Simulation summary

Zn/Zr co-doped rocksalt AlN with 4.17% Zn and 4.17% Zr on the cation sites, stress-free, one quasi-random Al44Zn2Zr2N48 cell | LDA (remark: not checked against measurements) | lattice constant a: 4.057 Å
an isolated pair of neutral Fe and Ba atoms, lowest electronic state found, head-on collision, by centre-of-mass energy | scalar-relativistic LDA (remark: not checked against measurements) | r_min at 1000 eV: 0.622 Å | r_min at 3000 eV: 0.4481 Å
amorphous form of InGaZnO4, O atom (bonded to 3 In and 1 Ga; 3.61 Å from the defect) at interstitial H (charge -1; as H on metal; nearest metals Zn at 1.6 Å, Zn at 1.8 Å, In at 2.7 Å, In at 2.7 Å and Zn at 3.2 Å) | LAK on r2SCAN geometries (remark: such values missed their lab check; a learned potential made the glass; usually not the lowest form at this charge; includes a lasting rearrangement of the glass) | ¹⁷O quadrupole coupling C_Q (eQV_zz/h): -1.26 MHz
MoS2 in the monolayer limit, one impact of a neutral 25 eV He atom, incident along the normal, aimed at a point 0.1 Å from the highest Mo atom, on a line that passes 1.77 Å from S at the top and 1.80 Å from S at the top, slab at 0 K, depths below the host's highest atom, negative above it | r2SCAN molecular dynamics (remark: one trajectory, not a mean) | distance of the incident particle from the nearest target atom 12.5 fs into the simulation: 1.37 Å | distance of the incident particle from the nearest target atom 14.9 fs into the simulation: 1.86 Å | distance of the incident particle from the nearest target atom 17.1 fs into the simulation: 2.11 Å | distance of the incident particle from the nearest target atom 19.1 fs into the simulation: 2.52 Å | distance of the incident particle from the nearest target atom 21.2 fs into the simulation: 3.02 Å
OH-terminated amorphous SiO2 (4.1 OH nm⁻²), reaction O-H* + WF6 → O-WF5* + HF at a full inhibitor layer of bis(dimethylamino)dimethylsilane (bound by SiMe2(NMe2)2 + H* → SiC4H12N* + C2H7N; 2.1 per nm²), less one molecule per cell,, 1.45 nm² cell | HSE06-D3(BJ)//r2SCAN+rVV10 (remark: not checked against measurements; one patch of a glass that a learned potential made; the reference layer relaxed to a lower form; the slab has a lower form) | ΔE‡ relative to the separated reactants: 0.60 eV | barrier height measured from the adsorbed state: 1.13 eV | ΔETS = ETS(with inhibitor) − ETS(without inhibitor), best site on each surface: 0.51 eV | reaction energy with the products still adsorbed, referenced to the separated reactants: 0.35 eV | overall energy change of reaction from isolated reactants to isolated products: 0.32 eV
the aqueous equilibrium [CrO2F2(OH)]⁻ + HF ⇌ [CrO2F3]⁻ + H2O | LC-ωPBE-D3(BJ)/SMD//B3LYP-D4 with no outer waters (remark: not checked against measurements, and ωB97M-V/SMD's mean absolute error on binding constants is 8.1 log units) | base-10 logarithm of the equilibrium constant at 25 °C: 6.0
gas-phase addition Ta((CH3)3CN)(N(CH3)2)3 + SiH4 → TaH(SiH3NC(CH3)3)(N(CH3)2)3 | r2SCAN-D4//ωB97X-D3(BJ) (remark: not checked against measurements) | enthalpy of activation at 298 K (singlet pathway, from separated reactants): 35.7 kJ mol⁻¹
pair of neutral C and Mn atoms in vacuum, lowest electronic state found, relative to the separate atoms | scalar-relativistic LDA (remark: not checked against measurements) | two-body interaction energy at 0.35 Å separation: 877.3 eV | two-body interaction energy at 0.4 Å separation: 628.0 eV | two-body interaction energy at 0.45 Å separation: 459.0 eV | two-body interaction energy at 0.5 Å separation: 336.1 eV | two-body interaction energy at 0.6 Å separation: 178.0 eV | two-body interaction energy at 0.7 Å separation: 94.73 eV
non-crystalline In–Ga–Zn oxide with [In]:[Ga]:[Zn] = 1:1:2, O atom (of a hydroxyl; neighbours Zn at 2.01 Å (which has 4 O), Zn at 2.08 Å (5 O), In at 2.36 Å (6 O); H at 0.970 Å; 0.97 Å from the defect) at interstitial H (charge +1; as a hydroxyl; nearest metals Zn at 2.4 Å, Zn at 2.6 Å, Zn at 2.9 Å, In at 2.9 Å and In at 3.4 Å) | r2SCAN with half a core hole (remark: such values missed their lab check; a learned potential made the glass) | O K-edge onset energy relative to that of the same atom in the defect-free cell: 2.27 eV | O K-edge XAS centroid shift vs. the same atom in the defect-free structure: 1.43 eV
gas-phase dissociative ionization e⁻ + OMCTS → C7H21O4Si4 (SMILES C[Si]1O[Si](C)(C)O[Si](C)(C)O[Si](C)(C)O1) + CH3⁺ + 2 e⁻, parent molecule: octamethylcyclotetrasiloxane | r2SCAN-D4//ωB97X-D3(BJ) (remark: not checked against measurements) | minimum energy thermochemically required for the reaction at 0 K: 13.93 eV
cassiterite (SnO2), substitutional silicon impurity at the tin site | HSE | emission bandwidth at room temperature for electron capture by a center of charge +1: 0.71 eV
cyclo-[CH2CH2CH2CH2CH2CH2] on Al-terminated RuAl(100) | rev-vdW-DF2 | ΔZPVE on adsorption: -0.02 eV | Bader net charge Q_ads: -0.10 e | adsorption-induced work function shift Δφ for a surface area of 1.07 nm² per adsorbate: -0.22 eV | upper end of the adsorbate's harmonic vibrational spectrum: 2959 1/cm